DFT results

According to transition-state theory on rev-vdW-DF2//r2SCAN+rVV10 (no better than guessing on published processes), the initial uptake of dimethylbis(methylcyclopentadienyl)hafnium with no inhibitor on OH-terminated amorphous MoO3 (4.1 groups/nm², a model for natively oxidized Mo) relative to OH-terminated amorphous SiO2 (4.1 groups/nm²) (precursor partial pressure 10 Pa) (remark: this method missed its lab check on sticking probabilities; first steps on ideal surfaces, not a film's selectivity; one patch of a glass that a learned potential made; the slab has a lower form; this approach missed its lab check on selectivity; uptake on oxidised Mo is rough) has a log10 of the uptake rate on oxidised Mo over that on SiO2 at 150 °C of 0.0, a log10 of the uptake rate on oxidised Mo over that on SiO2 at 250 °C of 0.1 and a log10 of the uptake rate on oxidised Mo over that on SiO2 at 350 °C of 0.2.